Simulation summary

PBE gives AsLaMg (space group P6_3/mmc) a net magnetic moment of 0.00 μB/atom.